Simulation summary

* tetragonal RaSeS₂ in P4̄2₁m: r2SCAN+rVV10 selenium 4p occupation number per atom 4.1, sulfur 3p occupation number per atom 4.8, centroid of the occupied S 3p PDOS (E_VBM = 0) -2.36 eV
* RbAgYBr5 in C2/c: r2SCAN+rVV10 mean net atomic charge of Rb from Bader analysis 0.86 e, mean net atomic charge of Ag from Bader analysis 0.50 e, mean net atomic charge of Y from Bader analysis 2.10 e, mean net atomic charge of Br from Bader analysis -0.69 e
* orthorhombic CaRu₂Al₁₀ in Cmcm: r2SCAN (remark: metallic, and in good metals electrons carry most of the heat) B/G ratio 1.59, longitudinal sound velocity 7.24 km s⁻¹, sound velocity vT (shear mode) 4.23 km s⁻¹, Debye velocity 4.69 km s⁻¹, Debye temperature (ΘD) 552 K, minimum lattice contribution to the thermal conductivity 1.4 W/(m K)
* Y3In2Te6 in C2/m: r2SCAN+rVV10 mean net atomic charge of Y from Bader analysis 1.82 e, mean net atomic charge of In from Bader analysis 0.67 e, mean net atomic charge of Te from Bader analysis -1.14 e
* NaAuP2 in C2/c: r2SCAN mean net atomic charge of Na from Bader analysis 0.84 e, mean net atomic charge of Au from Bader analysis -0.34 e, mean net atomic charge of P from Bader analysis -0.25 e
* ScMoC2 in P63/mmc: r2SCAN calculated E_gap 0.00 eV
* orthorhombic TaPtTe₅ in Cmcm: r2SCAN+rVV10 44 component of the elastic stiffness tensor in Voigt notation 4.4 GPa, 55 component of the elastic stiffness tensor in Voigt notation 40.2 GPa, 66 component of the elastic stiffness tensor in Voigt notation 9.5 GPa
* hexagonal Na₂Ba₂BiSb in P6̄m2: r2SCAN+rVV10 antimony 5s occupation number per atom 1.8, centroid of the occupied Sb 5s PDOS (E_VBM = 0) -8.37 eV, antimony 5p occupation number per atom 4.9, centroid of the occupied Sb 5p PDOS (E_VBM = 0) -1.51 eV
* trigonal manganese tantalate in P3̄1m: r2SCAN+U magnitude of the Mn spin magnetic moment with spin-orbit coupling 4.34 Bohr magnetons
* Hf2MnRh in P4/mmm: r2SCAN average volume per atom 16.3 Å3/atom
* Nb4GaGeC2 in P-6m2: r2SCAN maximum ρλ over the transport axes 32.5 ×10⁻¹⁶ Ω m²
* trigonal KMnAcCl₆ in P3̄1c: r2SCAN+U+rVV10 formation energy per atom -2.24 eV/atom
* orthorhombic LaCu₂AsN in Cmcm: r2SCAN wavelength of the dip in reflectivity 430 nm, reflectivity at the bottom of the spectral dip 34 %
* Sc2Rh5BeB2 in P4/mbm: r2SCAN average volume per atom 12.5 Å3/atom
* monoclinic ZrTiCr₂Fe₂ in Cm: r2SCAN total magnetic moment per atom 0.00 μB/atom
* orthorhombic PdAg in Pmmn: r2SCAN maximum ρλ over the transport axes 13.8 ×10⁻¹⁶ Ω m²